r²SCAN+rVV10 gives VRuCoSi3 (No. 160) a density of states within about 0.2 eV of the Fermi level of 0.596 states/eV per atom.

LDA predicts that AlTaO4 (No. 13) has a computed smallest direct gap of 3.966 eV.

GGA-PBEsol predicts that SnZrBr6 (R-3) has a volume of 31.3 Å³/atom.

r²SCAN gives GeP2 (No. 205) (at 8 GPa) a volume of 16.4 Å³/atom.